Calculated properties

Compound, Space group, Theory, Daylight transmittance of a 10 nm film [%], Hyperbolic bandwidth [eV], Interband ε_2 averaged over 800–2500 nm
Sr3InAlSi2, Imm2, r²SCAN, 29, 0.33, 8.4
Sr5Ag3, I4/mcm, r²SCAN, 52, 0.00, 35
orthorhombic Ca3Au, "Pnma, No. 62", r²SCAN, 52, 0.00, 32
tetragonal Ca2YAu2, "P4/mbm, No. 127", r²SCAN, 36, 0.00, 39
tetragonal BaRuZnGa2, "P4/mmm, No. 123", r²SCAN, 31, 0.00, 1.6
K2Ag, P6/mmm, r²SCAN, 53, 0.14, 9.2
trigonal LaMg5P4, "P-3m1, No. 164", r²SCAN, 68, 0.67, 1.8
rhombohedral BaF, "R-3m, No. 166", r²SCAN, 67, 0.00, 13